Calculated properties

Formula & Symmetry & System & Method & Result \\
\hline
thallium hafnium oxide Tl$_2$HfO$_3$ & Pnma & - & r2SCAN meta-GGA & net magnetic moment μ 0.00 μB/atom \\
rubidium titanium telluride RbTiTe$_2$ & R$\bar{3}$m & - & DFT (PBEsol) & bulk modulus B$_0$ 37 GPa \\
Ta7B2C6 & P63/mmc & interstitial H & r2SCAN meta-GGA & H binding energy (one added atom) -1.89 eV; volume occupied by a single inserted H atom 2.8 Å3; change in total cell magnetisation on addition of one hydrogen atom 0.00 μB \\
Mn$_{12}$P$_{23}$N & P1 & - & r2SCAN meta-GGA & net magnetic moment μ 0.00 μB/atom \\
YCu3Al4O12 & Im-3 & neutral O vacancy, O-rich & r2SCAN meta-GGA & formation enthalpy 2.92 eV \\
antiperovskite Ca$_3$SnO & Pm$\bar{3}$m & - & HSE06 hybrid DFT & calculated direct band gap 0.38 eV; calculated band gap in the presence of spin-orbit coupling 0.24 eV; mass per unit volume 3.76 g cm⁻³; energy relative to the most stable decomposition products -49 meV atom⁻¹ \\
Zr-Ru-Ir compound ZrRuIr$_2$ & P4/mmm & - & r2SCAN meta-GGA & net magnetic moment μ 0.00 μB/atom \\
Mg$_3$BSb$_3$ & P6$_3$/m & - & r2SCAN+rVV10 & mass per unit volume 3.18 g cm⁻³; energy relative to the most stable decomposition products 370 meV atom⁻¹; cohesive energy (E$_{coh}$) 2.87 eV per atom \\
Hf4Ir2Pd2Sn2SbAs & R3m & - & MS2 & calculated band gap E$_g$ 0.38 eV \\
ScNi4Si & Cccm & (110) surface, no spin & r2SCAN meta-GGA & E$_{surf}$ 2.04 J/m^2 \\
ordered InSb$_{0.25}$As$_{0.5}$P$_{0.25}$ & P$\bar{4}$2m & - & r2SCAN meta-GGA & E$_{form}$ -0.32 eV per atom \\
lithium strontium gallium nitride LiSrGaN$_2$ & C2/m & site: Sr1 & r2SCAN+U ΔSCF, scaled to measurement & est. first 4f-to-5d transition energy of Ce(III) in absorption 2.63 eV \\